Computed values

According to r²SCAN, a neutral Co vacancy in CoIrW2 [P4/mmm] (periodic cell with 32 atoms) has an average outward displacement of the defect's nearest neighbors of -0.007 Å and a maximum change in position of a host atom of 0.033 Å. According to GGA-PBEsol, Sr substituting for La in PdLa2O2 [I4/mmm] (sublattice concentration 1/10) has a substitution energy E_sub of 1.37 eV. According to r²SCAN, a neutral Y-on-Sc antisite defect in Al3Sc2Y3O12 [Ia-3d] (80-site supercell, all Δμ = 0 relative to the elemental phases) has a ΔEf of 0.66 eV. At the GGA-PBEsol level, a (100)-oriented surface of InSr2As2 [Cmc2_1] (4.3 Å slab) shows a N(E) within ~0.2 eV of EF of 0.924 states/eV per atom. At the GGA-PBEsol level, Sb substituting for Cr in Nb2CrFe3 [R-3m] (1 in 4) shows a cell parameter a of 4.837 Å, a cell length c of 11.56 Å, a mean dopant–neighbour distance over the 6 closest atoms of 2.514 Å and an atomic volume change ΔΩ/Ω0 of 3.500 %. At the HSE level, the (101) surface of SrBe2P2 [I4/mmm] (10.5 Å film) shows a surface energy per unit area of 0.74 J/m². At the HSE12s level, a (100)-oriented surface of Pd4Sr2As3 [I-4m2] (8.5 Å slab) (remark: doubtful: it includes the strain energy of another functional's geometry) shows a surface energy per unit area of 1.02 J/m². At the GFN1-xTB (tight binding) level, Se substituting for C (site 7 of 8) in 24R-SiC [R3m] (3.12% Se) shows a calculated energy gap between occupied and unoccupied states of 0.501 eV. At the SOGGA level, Pb5Sn3Cu4 [P-43m] (remark: doubtful) shows a N(E) within ~0.4 eV of EF of 0.560 states/eV per atom and a mixing enthalpy with respect to Fm-3m CuSn2 and Fm-3m CuPb2 of 13.02 meV per atom. At the GGA-PBEsol level, P substituting for As in Ca4NAsTe [Cmcm] (sublattice concentration 1/4) shows a substitution energy E_sub of 0.22 eV. According to r²SCAN, Nb2Hf2CN3 [P2/m] has an atomic volume of 11.3 Å3/atom. At the GGA-PBEsol level, the (101) surface of Y5NiAu4 [P4/mmm] (10.3 Å film) shows a surface energy per unit area of 1.32 J/m². At the OFR2 level, a neutral vanadium vacancy in VTaN [P3m1] (27-site supercell, all Δμ = 0 relative to the elemental phases) (remark: doubtful: it includes the strain energy of another functional's geometry) shows a ΔEf of 2.63 eV. At the r2SCAN+D3(BJ)-ATM level, a neutral Rb vacancy (site 1 of 3) in CsRb3Cd2Sn2 [Pm] (32-atom cell) (remark: doubtful: the moment doesn't fit the electron count, so bands are partly filled on this k-mesh) shows a total spin magnetic moment of the cell of 0.752 Bohr magnetons and a largest atomic spin magnetic moment of 0.145 Bohr magnetons. At the PET-MAD-S 1.6 (machine-learned potential) level, ScRbF2Cl2 [P4/mmm] shows an atomic volume of 23.2 Å3/atom. According to PET-OMat-S (machine-learned potential), Co substituting for Ir in PdIrTi6 [Pm-3] (sublattice concentration 1/4) has a substitution energy E_sub of 1.83 eV.